Calculated properties

Crystal	Symmetry	Case	Functional	Remark	Result
wurtzite aluminium nitride	-	(0001) biaxial strain, ε_∥ = +2%, ε_⊥ = 0	PET-OMAD-S (machine-learned potential)	-	strain energy 12.47 meV per atom; average in-plane stress (σ_xx + σ_yy)/2 (tensile > 0) 9.169 GPa
2H-tin(IV) sulfide	-	(0001) in-plane biaxial strain of +1%	LDA (VWN)	-	harmonic mean of the directional hole effective masses 0.396 m₀
W2CSi	P-6m2	-	r²SCAN	without LO-TO splitting	highest optical phonon frequency at Γ 613 cm-1
intermetallic NbW2	I4/mmm	-	PBEsol	-	bulk resistivity × MFP, basal plane 8.699 10⁻¹⁶ Ω m²; (ρλ)_c 10.29 10⁻¹⁶ Ω m²
intermetallic AuTa	P4/mmm	-	PBE	-	volume 17.5 Å³/atom
antifluorite disodium telluride	-	+1.6% strain along the [110] axis, no transverse cell relaxation	PBEsol	-	average nearest-neighbor distance 3.140 Å; d_min(Te–first shell) 3.140 Å; longest center-to-vertex distance in the Te coordination polyhedron 3.164 Å
intermetallic TiW2Al	P4/mmm	-	PET-OMAD-S (machine-learned potential)	-	elastic modulus C44 63.04 GPa; VRH Poisson's ratio 0.355; longitudinal sound speed in the polycrystalline material 4.665 km s⁻¹; polycrystalline shear wave velocity 2.214 km s⁻¹; θ_D from elastic constants 298.1 K
intermetallic WRhCo2	P4/mmm	-	PBEsol	-	volume 12.2 Å³/atom
cadmium magnesium sulfide CdMgS2	R3m	-	r²SCAN	doubtful: it includes the strain energy of another functional's geometry	E_form -1.22 eV/atom
InGaBN3	Imm2	-	PET-OMat-S (machine-learned potential)	-	volume 10.7 Å³/atom
tin silicide SnSi7	P-43m	-	PBEsol	-	volume 21.6 Å³/atom
Heusler LuPd2In	-	-	PET-OMAD-S (machine-learned potential)	without LO-TO splitting	highest optical phonon frequency at Γ 134 cm-1
delafossite CuInO2	R-3m	-	LDA (VWN)	-	theoretical energy gap 0.38 eV
cubic nickel diphosphide	Pa-3	-	PET-OMAD-S (machine-learned potential)	without LO-TO splitting	highest optical phonon frequency at Γ 470 cm-1
wurtzite boron monophosphide	-	(11-20) in-plane biaxial strain of -2.4%	PBEsol	-	(11-20) out-of-plane strain 0.626 %
hafnium titanium nitride HfTi2N3	I4/mmm	-	r²SCAN	-	average DOS within approximately ±0.2 eV of the Fermi level 0.358 states/eV per atom; Hill shear modulus 180.4 GPa; VRH Young's modulus 444.9 GPa; elastic modulus C11 539.8 GPa; elastic modulus C12 201.5 GPa; elastic modulus C13 120.9 GPa